AsS3Si in C2/m was studied in r2SCAN + SOC, where its undoped Seebeck coefficient along the third-best conducting direction at 900 K equals 204 μV K⁻¹. Within r²SCAN, MnMoV2 in Fm-3m is found to have a stiffness constant D in the magnon dispersion E = Dq² of 7340 meV Å² and an exchange stiffness coefficient of 26 pJ/m. K2CrH5 in P4/mmm was studied in r²SCAN, where its velocity of the slowest spin waves equals 2.1 km/s. An iron-for-bismuth substitution (Fe_Bi) in ε-Bi2O3 in Pccn (in the growth regime where the defect forms most readily) was studied in r2SCAN with HSE06 band edges, where its E_f(q = +2, E_F = E_VBM) equals -0.78 eV and its E_f(q = +1, E_F = E_VBM) equals 0.15 eV. Within r2SCAN+rVV10, AuBa2S3 in Immm is found to have a magnitude of the Au quadrupole coupling constant of 414 MHz and a highest Au NQR frequency of 219 MHz. AgTa2Se2S4 in C2/m was studied in r2SCAN+rVV10, where its quadrupole asymmetry parameter for silver equals 0.03 and its quadrupole asymmetry parameter for tantalum equals 0.98. NiPd5 in R32 was studied in r²SCAN, where its formation energy from the elements equals 0.04 eV per atom. Cu2Al2SeS3 in C2 was studied in GW (G0W0@r2SCAN), where its theoretical band gap equals 3.03 eV.